Simulation summary

When Cd8SeTe7 [P-4m2] is calculated with PET-OMat-S (machine-learned potential), the elastic stiffness c44 is 18.92 GPa, the isotropic Poisson ratio (VRH) is 0.332, the aggregate compressional wave velocity VP is 3.119 km s⁻¹, the polycrystalline shear wave velocity is 1.564 km s⁻¹ and the Debye temperature (elastic) is 158.9 K.